Simulation summary

At the HISS+SOC level, LiSrSb (P4/nmm) shows a ΘD (elastic) of 267.8 K.
At the optB88-vdW level, MnRhTe (#216) shows a wavenumber of the lowest-lying optical phonon at the Brillouin zone centre (negative if imaginary) of 152.5 1/cm.
According to PET-OMAD-S (machine-learned potential), Ba₂CaSi₆ (#148) has a vt (polycrystal) of 3.005 km/s and a ΘD (elastic) of 346.6 K.
At the HSE06 level, V2Mn (I4/mmm) shows a bulk modulus B0 of 250 GPa.
At the HSE06+BSE level, strontium hafnate (SrHfO₃) (#167) shows a binding energy Eb of the lowest-energy direct exciton of 0.612 eV and a BSE refractive index at 589 nm of 2.062.
According to PET-MAD-S 1.6+D3(BJ) (machine-learned potential), Ca₂Ga₂Se₅ (#164) has a G_Hill of 19.39 GPa, a modulus of elasticity (Hill average) of 49.51 GPa, a C11 of 76.52 GPa, a C12 of 30.22 GPa, a C13 of 17.82 GPa and a C33 of 55.53 GPa.
According to AK13, Ag₃SF (#146) has a directional harmonic mean hole mass ⟨1/mh*⟩⁻¹ of 1.334 m0.
According to WC, K2AlH5 (P4/mmm) has an effective mass of electrons of 0.48 m0.
At the PET-OMAD-S (machine-learned potential) level, CaRuIrAs₂ (#119) shows a volume of 18.0 A^3/atom.
At the r2SCAN level, NbWSe2Te2 (P-6m2) shows a D(E) averaged from about 0.2 eV below to about 0.2 eV above EF of 0.684 states/eV per atom.
According to PBEsol, AuAg3 (P63/mmc) has a bulk resistivity at room temperature of 2.8 micro-ohm cm.
At the rSCAN level, InGa₃S₄ (#6) shows a theoretical band gap Eg of 2.15 eV.
At the HSE06 level, Mg₃GeC₂N₆ (#12) shows a volume of 11.8 A^3/atom.
According to PBEsol, Nb₄N₂PAs (#187) has a bulk modulus B0 of 229 GPa.
At the TM level, IrW3O8 (Immm) shows a D(E) averaged from about 0.4 eV below to about 0.4 eV above EF of 0.478 states/eV per atom.
At the HSE06 level, SbNO (#145) shows a theoretical min. direct gap of 2.460 eV.
According to PBEsol, Bi₃SbGe₂O₁₀ (#1) has an εs of 30.0.
At the EAM (force field) level, MoPt₅ (#10) shows a maximum zone-centre phonon frequency ω_max of the modelled cell of 178.4 1/cm.
At the r2SCAN level, ZnIn₂HfO₆ (#146) shows a theoretical band gap Eg of 2.71 eV.
According to HSE06, Ba₄InGa₅Si₂ (#44) has a volume of 29.0 A^3/atom.
At the r2SCAN level, GaAlNAs (#17) shows a unit-cell edge length a of 5.030 Å, a b of 5.041 Å, a unit cell dimension c of 5.064 Å, a crystallographic density Dx of 4.801 g/cc, a mean nearest-neighbour (NN) spacing of 2.097 Å and a shortest Ga–neighbor distance in the first coordination shell of 2.098 Å.
According to HSE03, MgHfIrAl (#216) has a volume of 16.2 A^3/atom.
At the HSE06 level, RhCd (P213) (on the lattice of RhSn) shows a theoretical band gap Eg of 0.00 eV.
At the WC level, Cd₂GeSiP₄ (#82) shows a volume of 21.7 A^3/atom.